Simulation summary

* CuZnRhO4 [Imma]: r2SCAN+U cell volume per atom 10.9 Å³ per atom
* Fe3O16P2 [C2/m]: r2SCAN+U cell volume per atom 11.9 Å³ per atom
* RuAg3Br2F6 [C2/m]: r2SCAN meta-GGA cell volume per atom 18.2 Å³ per atom
* V2PuPbO8 [C2/m]: r2SCAN+U cell volume per atom 16.4 Å³ per atom